Computed values

polar orthorhombic (Pca21) Hf₀.₅Zr₀.₅O₂ with Ba on 3.12% of the cation sites and Ta on 6.25% of the cation sites, fully relaxed, single Zr₁₅Hf₁₄Ta₂BaO₆₄ SQS by r²SCAN+rVV10 => mean atomic charge of Ta from Bader analysis 3.04 e, mean atomic charge of Hf from Bader analysis 2.73 e, mean atomic charge of Zr from Bader analysis 2.69 e, mean atomic charge of Ba from Bader analysis 1.54 e, mean atomic charge of O from Bader analysis -1.35 e